1. CrRh2 (space group P63/mmc), (10-10) surface, 6.9 Å film: MACE-MPA-0 (machine-learned potential) E_surf 2.22 J m-2
2. MnCr₅Ta₆(001) (space group No. 71), 6.5 Å film: r2SCAN mean NN distance 2.634 Å, vertical distance between the film's topmost and bottommost nuclei 4.426 Å, shortest interatomic distance d_min 2.603 Å
3. Zn₄Th(100) (space group No. 139), 8.4 Å film: r2SCAN+SOC E_surf 1.45 J m-2
4. Pb₃Mg₂S₄Se (space group No. 12), Vac_Mg⁰ defect, 30-atom cell: r2SCAN average outward movement of the atoms coordinating the defect site 0.199 Å, largest atomic shift in the host crystal 0.209 Å
5. Ca3GeN3 (space group R-3), neutral Ca vacancy, 28-atom cell: GW (G0W0@r2SCAN) computed largest spacing between adjacent energy levels near the Fermi level 1.018 eV, computed gap between the highest occupied and lowest unoccupied levels 1.018 eV
6. ZnSrC₂N₄ (space group No. 11), C_Zn⁰ defect, 32-atom cell, from the pure elements: r2SCAN ΔEf 3.67 eV
7. Mo₂NbHf₃N₆ (space group No. 146), Ta_Nb defect, 1 in 4: r2SCAN density of states within about 0.4 eV of the Fermi energy 0.267 states/eV per atom
8. Hf₄C₂AsSe(112̄0) (space group No. 187), 5.1 Å film: HSE06 E_vac − EF 3.67 eV
9. WTa₄C₅, slab cut parallel to the (100) plane, about 14 Å thick ({211} on the underlying cubic axes): PBEsol cell parameter a 3.125 Å, b lattice parameter 7.655 Å, mean NN distance 2.120 Å, thickness between the outermost atoms 12.30 Å
10. AlNiCa (space group No. 57): vdW-DF2 density of states within about 0.4 eV of the Fermi energy 0.537 states/eV per atom
11. MoRu2Ni (space group Imm2): PBEsol volume per atom 13.1 Å³/atom
12. Al₄P₂BiAs (space group No. 82): HSE06 Debye temperature ΘD from the average sound velocity 375.5 K
13. ordered Mg₀.₂₅Zn₀.₇₅Se₀.₂₅Te₀.₇₅ (space group No. 8), Te_Se⁰ defect, 32-atom cell, from the pure elements: AM05 (remark: doubtful: it includes the strain energy of another functional's geometry) ΔEf 0.78 eV
14. Al₂Fe₃Ge(101̄0) (space group No. 194), 8.4 Å film: PBEsol E_surf 2.20 J m-2
15. OsCs₂O₄ (space group No. 121): MACE-MPA-0 (machine-learned potential) volume per atom 29.1 Å³/atom
16. Al₂Ca₂O₅ (space group No. 46), Ta_Ca defect, 1 in 8: MACE-MPA-0+D3(BJ) (machine-learned potential) substitutional energy 6.64 eV
17. Bi₅SbS₄Te₅ (space group No. 156), P_S defect (site 2 of 4), 25% P: r2SCAN+D3(BJ) cell parameter a 4.183 Å, cell parameter along the c axis 29.28 Å, doped-site bond distance d_avg, averaged over the 3 nearest neighbours 2.755 Å, lattice volume change on a per-atom basis -2.681 %
18. Pb₂Ti₆O(101̄0) (space group No. 164), 10.3 Å film: PBEsol E_surf 1.42 J m-2
19. La8Ru3Pt2 (space group P-1): r2SCAN density of states within about 0.4 eV of the Fermi energy 0.672 states/eV per atom
20. Al₃PdCa₃Ge₂ (space group No. 189): r2SCAN volume per atom 20.4 Å³/atom
21. Cu₅YLa₄(110) (space group No. 123), 10.0 Å film: r2SCAN density of states within about 0.2 eV of the Fermi energy 0.919 states/eV per atom
22. ZnMg₃Ca(001) (space group No. 11), 7.8 Å film: HSE06 E_vac − EF 3.12 eV
23. NaH₃O₂ (space group No. 61), Vac_H⁰ defect (site 3 of 3), 48-atom cell: HSE06+D3(BJ) (remark: doubtful: differences from other cells or methods may come from unequal k-meshes, smearings or other settings) highest spin magnetic moment among all atomic sites 0.294 μB
24. Pd₅V(010) (space group No. 65), 17.1 Å film: PBEsol total magnetic moment per atom 0.07 Bohr magnetons per atom
25. V₃ZrN₄ (space group No. 221): PBEsol ΔEf -1.25 eV per atom
26. InYSe₃ (space group No. 160), S_Se defect (next to 1 In), 1 in 21: PBE0 computed largest spacing between adjacent energy levels near the Fermi level 2.220 eV, computed gap between the highest occupied and lowest unoccupied levels 2.220 eV
27. Ga₃In₄N₇ (space group No. 8), S_N defect (site 6 of 7), 1 in 21: r2SCAN substitutional energy 0.39 eV
28. zinc-blende CdTe (space group No. 216), Pb_Cd defect, 1 in 16: SevenNet-l3i5 (machine-learned potential) substitutional energy 0.61 eV
29. Pd₅RuNb₂ (space group No. 55), Vac_Ru⁰ defect, 32-atom cell: r2SCAN density of states within about 0.4 eV of the Fermi energy 0.712 states/eV per atom
30. FeIr8 (space group I4/mmm): r2SCAN density of states within about 0.2 eV of the Fermi energy 0.886 states/eV per atom, DOS spin polarization near EF 13.43 %, highest spin magnetic moment among all atomic sites 3.087 μB
31. zircon-type CrYO₄(110), 10.0 Å film: GAM (remark: doubtful: it includes the strain energy of another functional's geometry) E_surf 0.66 J m-2
32. Mg2PbF6 (space group P-31m), neutral Mg interstitial, 27-atom cell, from the pure elements: MS2 (remark: doubtful: it includes the strain energy of another functional's geometry) ΔEf 1.07 eV